Simulation summary

According to r2SCAN meta-GGA, CaCu6Au6 (Immm) has an electrons per atom (filled shells, Cu 3d) of 9.8, a band centre from the Fermi level (filled shells, Cu 3d) of -2.69 eV, an electrons per atom (filled shells, Au 5d) of 9.8 and a band centre from the Fermi level (filled shells, Au 5d) of -4.63 eV.
According to r2SCAN meta-GGA, La2Cu3Ga4Al (P-4m2) has a resistivity times mean free path along worst axis of 25.2 ×10⁻¹⁶ Ω m².